Simulation summary

wurtzite zinc(II) oxide, S atom occupying an O lattice site adjacent to a N atom occupying an O lattice site, charge +2, spin 1/2, about C1 symmetry, nucleus: O with 4 Zn at 1.95 to 2.00 Å, 3.85 Å from the atom with the most spin / HSE06 / ¹⁷O principal hyperfine coupling constant (smallest in magnitude): -7.42 MHz / intermediate-magnitude principal value of the ¹⁷O hyperfine tensor: -7.48 MHz / ¹⁷O A-tensor eigenvalue of largest magnitude: -27.0 MHz / A<sub>iso</sub>^core(¹⁷O): 5.48 MHz
θ-aluminium oxide (C2/m, no. 12), H at an interstitial site adjacent to a Hf atom occupying an Al lattice site, charge -1, spin 1/2, on the Al site with 6 O at a mean 1.93 Å, about Cs symmetry, nucleus: O with 3 Al at 1.77 to 1.82 Å, 3.48 Å from the atom with the most spin / HSE06 / ¹⁷O principal hyperfine coupling constant (smallest in magnitude): -60.3 MHz / intermediate-magnitude principal value of the ¹⁷O hyperfine tensor: -60.9 MHz / ¹⁷O A-tensor eigenvalue of largest magnitude: -84.5 MHz / A<sub>iso</sub>^core(¹⁷O): 5.19 MHz
o-hafnium dioxide (Pca2<sub>1</sub>, no. 29), H at an interstitial site adjacent to a La atom occupying a Hf lattice site, charge -1, spin 1/2, about C1 symmetry, nucleus: O with 1 H at 1.61 Å, 2 Hf at 2.03 to 2.09 Å and 1 La at 2.26 Å, 1.61 Å from the atom with the most spin / HSE06 (remark: this charge is never the stable one; the electron may be partly the host's own) / ¹⁷O principal hyperfine coupling constant (smallest in magnitude): -54.9 MHz / intermediate-magnitude principal value of the ¹⁷O hyperfine tensor: -55.0 MHz / ¹⁷O A-tensor eigenvalue of largest magnitude: -181 MHz / A<sub>iso</sub>^core(¹⁷O): 35.1 MHz
ordered Hf<sub>0.5</sub>Zr<sub>0.5</sub>O<sub>2</sub> (Pc, no. 7), Pt atom occupying a Hf lattice site, polar orthorhombic phase, Hf and Zr in alternate (001) planes, charge -3, spin 1/2, about C1 symmetry, nucleus: O with 2 Zr at 2.08 to 2.13 Å and 1 Hf at 2.14 Å, 2.71 Å from the atom with the most spin / HSE06 (remark: this charge is never the stable one) / ¹⁷O principal hyperfine coupling constant (smallest in magnitude): -7.78 MHz / intermediate-magnitude principal value of the ¹⁷O hyperfine tensor: -7.79 MHz / ¹⁷O A-tensor eigenvalue of largest magnitude: -11.6 MHz / A<sub>iso</sub>^core(¹⁷O): 0.54 MHz